At the r2SCAN+rVV10 level, orthorhombic BaCdO$_{2}$(011) (space group Pnma, No. 62) shows a surface energy σ of 1.06 J/m².
According to DFT (r2SCAN), B27-TiB has a lowest principal resistivity ρ$_{min}$ at room temperature (phonon scattering only) of 9.67 μΩ cm.